First-principles data

## ordered Mg0.8Zn0.2Cu (P4/mmm), (110) surface plane, 8.7 Å thick
DFT-r2SCAN results
WF: 3.91 eV

## Ru1 V3 (Cmcm), (001) surface plane, 4.2 Å thick
DFT-r2SCAN results
average distance from each atom to its closest neighbor: 2.429 angstrom
distance between the top and bottom atomic planes of the slab: 1.950 angstrom
closest atom–atom distance: 2.428 angstrom

## MgAl2B6 (P6/mmm)
WC results
remark: doubtful: it includes the strain energy of another functional's geometry
E_form: -0.13 eV per atom

## BaSr3Se3Te (Pmmm)
AM05 results
theoretical bandgap: 1.86 eV

## D022 TaAl3 (I4/mmm), Li substituting for Ta, 1 in 9
SevenNet-0 (machine-learned potential) results
ΔE_sub: 0.56 eV

## La3Rh4Ga2 (C2/m), neutral La interstitial, 27-atom cell
DFT-HSE06 results
DOS within ~0.4 eV of EF: 0.491 states/eV per atom

## TaVPd6 (P4/mmm), Mo substituting for V, 1 in 4
DFT-r2SCAN results
remark: doubtful: the average over energy may be far from the value at the Fermi level itself, and can even change the other way
spin polarization near the Fermi level: 74.35 %

## Ti2MnSe4S2 (C2/m)
r²SCAN+rVV10 results
magnetic moment per atom: 0.34 μB/atom

## As1 Ru5 Ta2 (Pbam), (100) surface plane, 8.1 Å thick
DFT-r2SCAN results
average distance from each atom to its closest neighbor: 2.555 angstrom
distance between the top and bottom atomic planes of the slab: 6.942 angstrom
closest atom–atom distance: 2.492 angstrom

## Cr1 Li1 Se2 (R-3m), (11-20) surface plane, 3.7 Å thick
r²SCAN+rVV10 results
γ_surf: 0.78 J/m2

## Cl6 Fr2 Si1 (Fm-3m), I-on-Cl substitution, on 1 of 24 sublattice sites
r²SCAN0 results
theoretical width of the largest electronic gap close to EF: 4.738 eV
theoretical HOMO-LUMO energy gap ΔEHL: 4.738 eV

## O1 Zn1, Sb-on-Zn substitution, on 1 of 18 sublattice sites
DFT-HSE06 results
theoretical width of the largest electronic gap close to EF: 2.121 eV
theoretical HOMO-LUMO energy gap ΔEHL: 0.000 eV
experimental value: undoped O1 Zn1 (wurtzite, P63mc): band gap 3.37 eV (bulk)

## Ba1 O3 Pd1 (C2/m)
DFT-PBEsol results
Hill-averaged shear modulus GH: 31.33 GPa
VRH-averaged elastic modulus E: 83.53 GPa
Voigt-Reuss-Hill Poisson ratio ν_VRH: 0.333
longitudinal sound velocity vl (polycrystalline): 4.342 km/s
S-wave velocity of the polycrystalline material: 2.173 km/s
θD^el: 296.9 K

## β-Mn3Al9Si, Mg-on-Mn substitution, on 1 of 6 sublattice sites
DFT-r2SCAN results
lattice constant a: 7.546 angstrom
unit-cell parameter c: 7.712 angstrom
average distance from the dopant site to its 12 nearest neighbors: 2.682 angstrom
relative change in volume per atom: 2.736 %

## laurionite-type HPbOI, (010) surface plane, 10.4 Å thick
SevenNet-0 (machine-learned potential) results
γ_surf: 0.17 J/m2

## La2 Sn2 Sr1 (P4/mbm), Sb-on-Sn substitution, on 1 of 12 sublattice sites
r²SCAN+rVV10 results
DOS within ~0.4 eV of EF: 0.677 states/eV per atom

## Na1 O6 Sr1 Ta2 (Cmmm), neutral missing Ta atom, cell size N_atoms = 30
DFT-r2SCAN results
DOS within ~0.4 eV of EF: 0.603 states/eV per atom

## F6 Ru1 Tl1 (R-3m), (11-20) surface plane, 11.5 Å thick
DFT (LDA) results
magnetic moment per atom: 0.38 μB/atom

## Cd4HgSeTe4 (Cm), neutral Hg-on-Cd antisite (next to 4 Te), 30-atom cell
DFT-HSE06 results
theoretical width of the largest electronic gap close to EF: 0.923 eV
theoretical HOMO-LUMO energy gap ΔEHL: 0.923 eV

## Se4 Ta5 (I4/m)
SCAN+rVV10 results
theoretical bandgap: 0.00 eV

## Na3Ag3Mn3Te5S (P31m), middle pair
r²SCANh results
remark: not the ground state; doubtful: it includes the strain energy of another functional's geometry
pair binding energy (negative = bound): -0.066 eV

## HfZr3S4Se4 (P1), neutral Se vacancy (site 4 of 4), 24-atom cell
r²SCAN+D3(BJ) results
average outward displacement of the defect's nearest neighbors: 0.044 angstrom
greatest distance moved by any host atom: 0.086 angstrom

## Rb1 S2 Sb1 (P-1)
MACE-MPA-0 (machine-learned potential) results
lowest optical phonon frequency at Γ (imaginary shown as negative): 21.19 1/cm

## Bi1 Br1 O2 Sr1 (P2_1/m), (010) surface plane, 6.4 Å thick
DFT-r2SCAN results
remark: doubtful: the cell's symmetry or starting geometry may have kept it from a lower structure
theoretical smallest direct gap: 3.569 eV

## RuRh2Co (R-3m), (11-20) surface, 6.6 Å film
DFT-r2SCAN results
remark: doubtful
WF: 4.42 eV

## Pt2 Sn5 (R-3m), (10-11) surface plane, 3.9 Å thick
DFT-HSE06 results
remark: doubtful: it includes the strain energy of another functional's geometry
γ_surf: 0.60 J/m2

## O2 Sc1 Y1 (R-3m), neutral O self-interstitial, cell size N_atoms = 28
r²SCAN+rVV10 results
net magnetic moment of the simulation cell (spin only): 0.074 μB
highest spin magnetic moment among all atomic sites: 0.021 μB

## Cl6 Re1 Tl2 (Fm-3m), (111) surface plane, 22.5 Å thick
HISS results
remark: not the ground state
IP: 7.47 eV

## Mg2PdSn2, (101) film, about 9 Å thick (on the ordered crystal's own axes), with Cd for the outermost Mg
DFT-HSE06 results
DOS within ~0.2 eV of EF: 0.174 states/eV per atom

## Al4 Ga3 P7 (R3)
mTASK results
theoretical width of the largest electronic gap close to EF: 2.814 eV
theoretical HOMO-LUMO energy gap ΔEHL: 2.814 eV

## Cu7 Pt5 (C2/m), (010) surface plane, 4.0 Å thick
DFT-HSE06 results
DOS within ~0.2 eV of EF: 0.438 states/eV per atom

## B1 Ga1 P2 (P3m1), (11-20) surface plane, 3.5 Å thick
PET-OMat-S+D3(BJ) (machine-learned potential) results
γ_surf: 0.70 J/m2